DFT results

PBE run on DyFe₂CoGa₂ (space group P6/mmm) finished: a-axis lattice constant = 8.854 angstrom, length of lattice vector c = 4.074 angstrom
PBE run on Lu₂PtCoC₂ (space group Pmmm) finished: D(E) averaged from about 0.2 eV below to about 0.2 eV above EF = 0.493 states/eV per atom
HSE06 run on Mg₂SiSe₆S, 2D form, -1.5% equibiaxial in-plane strain (remark: doubtful: the cells may differ in a second way, such as a distortion that only some of them made, so their differences needn't come from the stated change) finished: calculated band gap = 1.80 eV
r²SCAN run on GeO2 (space group Pccn) finished: a-axis lattice constant = 4.973 angstrom, lattice parameter b = 8.776 angstrom, length of lattice vector c = 8.834 angstrom, calculated density = 3.605 g/cm3, avg. NN distance rNN = 1.727 angstrom, closest interatomic contact involving germanium = 1.715 angstrom; vs experimental value: GeO2 (phase not stated): density 4.25 g/cm³
PBE run on ordered Hf₀.₅Ti₀.₅SiC₂ (space group P3m1), +3% isotropic strain within the (0001) plane finished: volume = 13.1 Å^3/atom
PBEsol run on IrCo₃Si₈ (space group R-3m), at 4 GPa finished: volume = 12.9 Å^3/atom
LDA run on RbKH4N2 (space group Pm), +1.5% uniaxial strain along [100], other dimensions held finished: me* = 0.39 m_0
PBE run on Ti₄Al₂CN (space group P-3m1), -1.5% isotropic strain within the (0001) plane finished: D(E) averaged from about 0.2 eV below to about 0.2 eV above EF = 0.442 states/eV per atom, E_strain = 6.003 meV/atom, half-trace of the in-plane stress tensor (compression negative) = -4.880 GPa